First-principles data

LaYNi4In2 [Pmm2]
functional: r²SCAN
bulk modulus: 90 GPa

CaMg14Ti [P-6m2]
functional: r²SCAN
bulk modulus: 39 GPa